DFT results

At the GGA-PBE level, CsRbSnBrCl5 (space group Imm2) shows a mean distance from Cl to its nearest neighbour of 2.476 Å.
According to r²SCAN, Rb2Au2ICl5 (space group P1) has a mean distance from Cl to its nearest neighbour of 2.339 Å.
According to PBE+D3(BJ), ZrCl4 (space group P2/c) has a mean distance from Cl to its nearest neighbour of 2.409 Å.
At the PBE+D3(BJ) level, HfZrBr4Cl4 (space group P2) shows a mean distance from Cl to its nearest neighbour of 2.412 Å and a mean distance from Br to its nearest neighbour of 2.553 Å.
At the PBE+D3(BJ) level, Nb2Br5Cl3 (space group Cm) shows a mean distance from Cl to its nearest neighbour of 2.510 Å and a mean distance from Br to its nearest neighbour of 2.487 Å.
At the PBE+D3(BJ) level, CdBiO2Cl (space group P2_1/m) shows a mean distance from Cl to its nearest neighbour of 2.532 Å.
At the r2SCAN+D3(BJ) level, TiBr3Cl (space group C2) shows a mean distance from Cl to its nearest neighbour of 2.375 Å and a mean distance from Br to its nearest neighbour of 2.399 Å.
At the r2SCAN+D3(BJ) level, TiCl4 (space group C2/c) shows a mean distance from Cl to its nearest neighbour of 2.270 Å.